Task: estimate the r²SCAN+rVV10 result for an O atom (in a molecule with no bond to the surface; bonded to H and C; donating an H bond to O) of intact adsorbed HCOOH on α-cristobalite SiO₂(101) surface with 2.4 OSi(CH3)3 and 2.4 OH groups per nm² (0.61 nm⁻² coverage) (remark: one of several forms of this termination; at best metastable, as a reacted form is lower).
Answer: bond length O-H 1.00 Å, bond length O-C 1.31 Å, hydrogen-bond length from H to its acceptor (donated to O) 1.67 Å and height above the adsorbate-free surface's top heavy atom -0.9 Å